{"formula": "CoAl2", "sg": "P4/mmm", "case": "Cd substituting for Al, 1 in 16", "xc": "DFT-LDA", "electronic DOS in a window of about ±0.4 eV centered on the Fermi energy [states/eV per atom]": 0.455}
{"formula": "rhombohedral Ba3Cu3Si2", "sg": "No. 166", "case": "neutral barium vacancy defect (14-fold site), periodic cell with 32 atoms", "xc": "HISS", "electronic DOS in a window of about ±0.4 eV centered on the Fermi energy [states/eV per atom]": 0.280}
{"formula": "HfZr5NbN7", "sg": "R3m", "case": "neutral Zr vacancy (site 5 of 5), 42-atom cell", "xc": "N12", "electronic DOS in a window of about ±0.4 eV centered on the Fermi energy [states/eV per atom]": 0.333}
{"formula": "rhombohedral ZrTa3C4", "sg": "No. 166", "case": "neutral oxygen in an interstitial position, periodic cell with 32 atoms", "xc": "GGA-PBEsol", "electronic DOS in a window of about ±0.4 eV centered on the Fermi energy [states/eV per atom]": 0.285}
{"formula": "CaAuAl", "sg": "Pnma", "case": "neutral Ca-on-Au antisite, 24-atom cell", "xc": "rev-vdW-DF2", "electronic DOS in a window of about ±0.4 eV centered on the Fermi energy [states/eV per atom]": 0.489}
{"formula": "V6RhCo", "sg": "Pm-3", "case": "neutral Rh vacancy, 32-atom cell", "xc": "optB86b-vdW", "electronic DOS in a window of about ±0.4 eV centered on the Fermi energy [states/eV per atom]": 1.174}
{"formula": "trigonal HfZr2TaN4", "sg": "No. 156", "case": "neutral nitrogen vacancy defect (next to 3 Hf and 3 Zr), periodic cell with 32 atoms", "xc": "r2SCAN+SOC", "electronic DOS in a window of about ±0.4 eV centered on the Fermi energy [states/eV per atom]": 0.319}
{"formula": "tetragonal Pt2Si", "sg": "No. 139", "case": "bismuth-on-platinum substitution, substituted fraction x = 1/32", "xc": "GGA-PBEsol", "electronic DOS in a window of about ±0.4 eV centered on the Fermi energy [states/eV per atom]": 0.321}
{"formula": "hexagonal Hf6PdIn2", "sg": "No. 189", "case": "neutral indium vacancy defect, periodic cell with 27 atoms", "xc": "GGA-PBEsol", "electronic DOS in a window of about ±0.4 eV centered on the Fermi energy [states/eV per atom]": 1.006}
{"formula": "Zr5AlSn2", "sg": "C2/c", "case": "neutral Zr-on-Sn antisite, 32-atom cell", "xc": "r²SCAN", "electronic DOS in a window of about ±0.4 eV centered on the Fermi energy [states/eV per atom]": 0.893}
{"formula": "monoclinic Sn4Si4CGe7", "sg": "No. 6", "case": "neutral silicon vacancy defect (site 3 of 4), periodic cell with 32 atoms", "xc": "r²SCAN", "electronic DOS in a window of about ±0.4 eV centered on the Fermi energy [states/eV per atom]": 0.196}
{"formula": "Ti2Ge", "sg": "P4/nmm", "case": "neutral Ti interstitial, 24-atom cell", "xc": "r²SCAN", "electronic DOS in a window of about ±0.4 eV centered on the Fermi energy [states/eV per atom]": 0.857}
{"formula": "tetragonal Sr2In", "sg": "No. 139", "case": "neutral indium antisite on the strontium site, periodic cell with 27 atoms", "xc": "r²SCAN", "electronic DOS in a window of about ±0.4 eV centered on the Fermi energy [states/eV per atom]": 0.706}
{"formula": "trigonal YSc2", "sg": "No. 164", "case": "hafnium-on-yttrium substitution, substituted fraction x = 1/9", "xc": "WC", "electronic DOS in a window of about ±0.4 eV centered on the Fermi energy [states/eV per atom]": 1.751}
{"formula": "V4Ni5", "sg": "I4/mmm", "case": "Co substituting for Ni (next to 8 Ni and 4 V), 1 in 15", "xc": "DFT-LDA", "electronic DOS in a window of about ±0.4 eV centered on the Fermi energy [states/eV per atom]": 1.225}
{"formula": "tetragonal Hf4P5", "sg": "No. 87", "xc": "HSE", "electronic DOS in a window of about ±0.4 eV centered on the Fermi energy [states/eV per atom]": 0.199}
{"formula": "cubic Rh3Pt", "sg": "No. 221", "xc": "r2SCAN+SOC", "electronic DOS in a window of about ±0.4 eV centered on the Fermi energy [states/eV per atom]": 1.403}
{"formula": "monoclinic AlNb2C", "sg": "No. 8", "xc": "WC", "remark": "doubtful: the average over energy may be far from the value at the Fermi level itself, and can even change the other way", "electronic DOS in a window of about ±0.4 eV centered on the Fermi energy [states/eV per atom]": 0.353}
{"formula": "orthorhombic Hf3Zr2MnGaSb2", "sg": "No. 38", "xc": "PBEsol+SOC", "electronic DOS in a window of about ±0.4 eV centered on the Fermi energy [states/eV per atom]": 0.621, "max. atomic spin moment ms [μB]": 3.523, "largest single-atom μ_orb (magnitude) [μB]": 0.027}
{"formula": "hexagonal CaPt3Al2", "sg": "No. 191", "xc": "HSE", "remark": "doubtful", "electronic DOS in a window of about ±0.4 eV centered on the Fermi energy [states/eV per atom]": 0.208}
{"formula": "WSe6ICl6", "sg": "P-1", "xc": "r2SCAN+D3(BJ)-ATM+SOC", "electronic DOS in a window of about ±0.4 eV centered on the Fermi energy [states/eV per atom]": 0.443}
{"formula": "monoclinic NbW5Mo2", "sg": "No. 12", "case": "neutral tungsten vacancy defect (next to 2 Mo, 1 Nb and 5 W), periodic cell with 24 atoms", "xc": "HSE", "electronic DOS in a window of about ±0.4 eV centered on the Fermi energy [states/eV per atom]": 0.453}
{"formula": "Cu5Zn6", "sg": "Immm", "case": "neutral Zn-on-Cu antisite (site 2 of 3), 33-atom cell", "xc": "HSE", "electronic DOS in a window of about ±0.4 eV centered on the Fermi energy [states/eV per atom]": 0.226}
{"formula": "L12 Fe3Ga", "sg": "No. 221", "case": "ruthenium-on-iron substitution, substituted fraction x = 1/24", "xc": "r²SCAN", "electronic DOS in a window of about ±0.4 eV centered on the Fermi energy [states/eV per atom]": 0.449, "spin polarization near the Fermi level [%]": -47.44, "total spin magnetic moment of the cell [μB]": 57.88, "max. atomic spin moment ms [μB]": 2.673}